Calculated properties

LiCuZrSeS2 (Cmcm, No. 63); r²SCAN; mean atoms-in-molecules (AIM) basin volume for Li 4.3 Å3; mean atoms-in-molecules (AIM) basin volume for Cu 12.7 Å3; mean atoms-in-molecules (AIM) basin volume for Zr 12.7 Å3; mean atoms-in-molecules (AIM) basin volume for Se 29.7 Å3; mean atoms-in-molecules (AIM) basin volume for S 28.0 Å3
Ca3Rh6As5 (Pmmn, No. 59); r²SCAN; mean atoms-in-molecules (AIM) basin volume for Ca 12.9 Å3; mean atoms-in-molecules (AIM) basin volume for Rh 18.8 Å3; mean atoms-in-molecules (AIM) basin volume for As 19.4 Å3
FeRhPd2Pt2 (Pmc21); r²SCAN; mean atoms-in-molecules (AIM) basin volume for Fe 9.8 Å3; mean atoms-in-molecules (AIM) basin volume for Rh 14.4 Å3; mean atoms-in-molecules (AIM) basin volume for Pd 14.5 Å3; mean atoms-in-molecules (AIM) basin volume for Pt 16.8 Å3
Ca3Mg7Cu2 (R-3m, No. 166); r²SCAN; mean atoms-in-molecules (AIM) basin volume for Ca 17.9 Å3; mean atoms-in-molecules (AIM) basin volume for Mg 20.8 Å3; mean atoms-in-molecules (AIM) basin volume for Cu 48.7 Å3